DFT results

formula & space group & case & theory & result \\
\hline
LiCd2GaSe4 & I-4 & Na substituting for Li, 1 in 4 & HSE06 & substitution energy E$_{sub}$ 0.56 eV \\
Cs2PdH2 & I4/mmm & - & HSE06 & average volume per atom 27.8 Å³ per atom \\
ZnIn2VO6 & P1 & F substituting for O (site 3 of 6), 1 in 18 & PBEsol & total spin magnetic moment of the cell 3.944 μ_B; largest single-site spin moment (m$_{max}$) 1.157 μ_B \\
Y$_3$Pd$_8$Cu intermetallic & Cm & neutral carbon in an interstitial position (C$_\text{i}$), 36-atom cell & r2SCAN & N(E) within ~0.4 eV of E$_F$ 0.427 states/eV per atom \\